First-principles data

Crystal, Space group, Functional, Result
CsHg2VCl8, "P-1, No. 2", r²SCAN+rVV10, main component V_zz of the EFG tensor at Hg -29.4 ×10²¹ V/m²; asymmetry parameter of the electric field gradient at Hg 0.40
TiCoIrPt, "Pmmm, No. 47", r²SCAN, main component V_zz of the EFG tensor at Pt 17.9 ×10²¹ V/m²; asymmetry parameter of the electric field gradient at Pt 0.14
NiPtGa4, P4/mmm, r²SCAN, main component V_zz of the EFG tensor at Pt -6.19 ×10²¹ V/m²; asymmetry parameter of the electric field gradient at Pt 0.00
LiAuSn, "P6_3/mmc, No. 194", r²SCAN, main component V_zz of the EFG tensor at Au 19.4 ×10²¹ V/m²; asymmetry parameter of the electric field gradient at Au 0.00; magnitude of the Au quadrupole coupling constant 256 MHz; position of the highest-frequency peak in the gold NQR spectrum 128 MHz
Sc2IrGe, "P2_1/m, No. 11", r²SCAN, main component V_zz of the EFG tensor at Ir 34.8 ×10²¹ V/m²; asymmetry parameter of the electric field gradient at Ir 0.29; magnitude of the Ir quadrupole coupling constant 687 MHz; position of the highest-frequency peak in the iridium NQR spectrum 348 MHz
Fe4Ni5Pt, C2/m, r²SCAN, main component V_zz of the EFG tensor at Pt 3.78 ×10²¹ V/m²; asymmetry parameter of the electric field gradient at Pt 0.22
Sc4AgAuGa2, R-3m, r²SCAN, main component V_zz of the EFG tensor at Au 2.59 ×10²¹ V/m²; asymmetry parameter of the electric field gradient at Au 0.00; magnitude of the Au quadrupole coupling constant 34.2 MHz; position of the highest-frequency peak in the gold NQR spectrum 17.1 MHz
IrAu2Zn3, Cmmm, r²SCAN, main component V_zz of the EFG tensor at Ir 13.8 ×10²¹ V/m²; asymmetry parameter of the electric field gradient at Ir 0.10; magnitude of the Ir quadrupole coupling constant 271 MHz; position of the highest-frequency peak in the iridium NQR spectrum 136 MHz
Ta2PtCu, "Pmm2, No. 25", r²SCAN, main component V_zz of the EFG tensor at Pt -9.25 ×10²¹ V/m²; asymmetry parameter of the electric field gradient at Pt 0.42
Hf5Fe4Pt, "P4/mmm, No. 123", r²SCAN, main component V_zz of the EFG tensor at Pt -12.2 ×10²¹ V/m²; asymmetry parameter of the electric field gradient at Pt 0.10
Sr2NiAu, "Amm2, No. 38", r²SCAN, main component V_zz of the EFG tensor at Au 17.7 ×10²¹ V/m²; asymmetry parameter of the electric field gradient at Au 0.83
Sr3ZnIrO6, C2/c, r²SCAN, main component V_zz of the EFG tensor at Ir -22.1 ×10²¹ V/m²; asymmetry parameter of the electric field gradient at Ir 0.54
AuPbSb, "P6_3mc, No. 186", r²SCAN+rVV10, main component V_zz of the EFG tensor at Au 28.8 ×10²¹ V/m²; asymmetry parameter of the electric field gradient at Au 0.00; magnitude of the Au quadrupole coupling constant 381 MHz; position of the highest-frequency peak in the gold NQR spectrum 191 MHz
MgIr4Ge6, "I-42m, No. 121", r²SCAN, main component V_zz of the EFG tensor at Ir 5.77 ×10²¹ V/m²; asymmetry parameter of the electric field gradient at Ir 0.27
Ca2Au2In, "Immm, No. 71", r²SCAN, main component V_zz of the EFG tensor at Au 25.0 ×10²¹ V/m²; asymmetry parameter of the electric field gradient at Au 0.38
MoCrRuPt, "Pmmm, No. 47", r²SCAN, main component V_zz of the EFG tensor at Pt -8.15 ×10²¹ V/m²; asymmetry parameter of the electric field gradient at Pt 0.06
Sc2PtZn2, "Cmmm, No. 65", r²SCAN, main component V_zz of the EFG tensor at Pt -18.2 ×10²¹ V/m²; asymmetry parameter of the electric field gradient at Pt 0.75
CsAuSe4, "Cmcm, No. 63", r²SCAN+rVV10, main component V_zz of the EFG tensor at Au 38.2 ×10²¹ V/m²; asymmetry parameter of the electric field gradient at Au 0.00
Y2Pt4Ga5, "Fmmm, No. 69", r²SCAN, main component V_zz of the EFG tensor at Pt -8.37 ×10²¹ V/m²; asymmetry parameter of the electric field gradient at Pt 0.17
La4AuZn, "Pnma, No. 62", r²SCAN, main component V_zz of the EFG tensor at Au -23.6 ×10²¹ V/m²; asymmetry parameter of the electric field gradient at Au 0.15; magnitude of the Au quadrupole coupling constant 312 MHz; position of the highest-frequency peak in the gold NQR spectrum 157 MHz
Ba3Ru2OsO9, "R-3m, No. 166", r²SCAN, main component V_zz of the EFG tensor at Os -2.42 ×10²¹ V/m²; asymmetry parameter of the electric field gradient at Os 0.00
Hf2ZrIr3, Cmmm, r²SCAN, main component V_zz of the EFG tensor at Hf 5.08 ×10²¹ V/m²; asymmetry parameter of the electric field gradient at Hf 0.66; magnitude of the Hf quadrupole coupling constant 414 MHz; position of the highest-frequency peak in the hafnium NQR spectrum 84.6 MHz
Y2NiIrGa4, "Amm2, No. 38", r²SCAN, main component V_zz of the EFG tensor at Ir 7.63 ×10²¹ V/m²; asymmetry parameter of the electric field gradient at Ir 0.11
PtHg4, Im-3m, r²SCAN, main component V_zz of the EFG tensor at Pt 0.00 ×10²¹ V/m²; main component V_zz of the EFG tensor at Hg -56.9 ×10²¹ V/m²; asymmetry parameter of the electric field gradient at Hg 0.00; magnitude of the Hg quadrupole coupling constant 533 MHz; position of the highest-frequency peak in the mercury NQR spectrum 266 MHz
Pd5AuP, "P4/mmm, No. 123", r²SCAN, main component V_zz of the EFG tensor at Au 6.86 ×10²¹ V/m²; asymmetry parameter of the electric field gradient at Au 0.00; magnitude of the Au quadrupole coupling constant 90.8 MHz; position of the highest-frequency peak in the gold NQR spectrum 45.4 MHz
La2NiAuZn, "P2_1/m, No. 11", r²SCAN, main component V_zz of the EFG tensor at Au 21.7 ×10²¹ V/m²; asymmetry parameter of the electric field gradient at Au 0.37
Mg6AuBi2, "P-62m, No. 189", r²SCAN, main component V_zz of the EFG tensor at Au 21.7 ×10²¹ V/m²; asymmetry parameter of the electric field gradient at Au 0.00; magnitude of the Au quadrupole coupling constant 287 MHz; position of the highest-frequency peak in the gold NQR spectrum 144 MHz; main component V_zz of the EFG tensor at Bi -3.19 ×10²¹ V/m²
MgPt3Ga3, "R-3, No. 148", r²SCAN, main component V_zz of the EFG tensor at Pt 14.3 ×10²¹ V/m²; asymmetry parameter of the electric field gradient at Pt 0.26
Hg·NH3, "Aem2, No. 39", r²SCAN+rVV10, main component V_zz of the EFG tensor at Hg 11.7 ×10²¹ V/m²; asymmetry parameter of the electric field gradient at Hg 0.35; magnitude of the Hg quadrupole coupling constant 110 MHz; position of the highest-frequency peak in the mercury NQR spectrum 56.0 MHz
Dy2Au2In, "P4/mbm, No. 127", r²SCAN, main component V_zz of the EFG tensor at Au 20.2 ×10²¹ V/m²; asymmetry parameter of the electric field gradient at Au 0.62; magnitude of the Au quadrupole coupling constant 267 MHz; position of the highest-frequency peak in the gold NQR spectrum 142 MHz
C9H6AuClN3PS3, P-1, r²SCAN+rVV10, main component V_zz of the EFG tensor at Au -55.7 ×10²¹ V/m²; asymmetry parameter of the electric field gradient at Au 0.18; magnitude of the Au quadrupole coupling constant 737 MHz; position of the highest-frequency peak in the gold NQR spectrum 371 MHz
Ca2IrGe2, "C2/m, No. 12", r²SCAN, main component V_zz of the EFG tensor at Ir -12.2 ×10²¹ V/m²; asymmetry parameter of the electric field gradient at Ir 0.29; magnitude of the Ir quadrupole coupling constant 242 MHz; position of the highest-frequency peak in the iridium NQR spectrum 122 MHz